Calculations on SrCaF4 (space group R-3m) (+3% biaxial strain in the (0001) plane, other dimensions held) with GW (G₀W₀@PBE) yield a calculated smallest valence-to-conduction band gap at the same k-point of 10.14 eV.
Calculations on 8H-zinc sulfide (under biaxial strain of -1.2% in the (0001) plane) with r2SCAN yield an a-axis lattice constant of 3.763 Å, a length of lattice vector c of 25.08 Å, a mass density of 4.208 g cm⁻³, a mean nearest-neighbour distance of 2.318 Å, a minimum first-shell distance around Zn of 2.318 Å and a largest Zn–ligand distance in the first coordination shell of 2.330 Å. In the lab, unstrained ZnS (8H, P63mc) shows a = 3.82, c = 24.96 Å. In the lab, unstrained ZnS (wurtzite, P63mc) shows a density of 4 g/cm³ (293 to 298 K).
Calculations on a two-dimensional (2D) nanosheet of ordered GeSe₀.₅Te₀.₅ (-1% in-plane uniaxial strain perpendicular to the shortest lattice vector) with r2SCAN+rVV10 yield a mh* (harmonic average over directions) of 0.134 m_e, a strain energy of 0.368 meV/atom and a σ2D (uniaxial, tensile positive) of -0.392 N/m.
With PBE, we obtain for PbCdS₂ (space group No. 123) (pressurized to 1.5 GPa) an atomic volume of 23.3 Å³ per atom.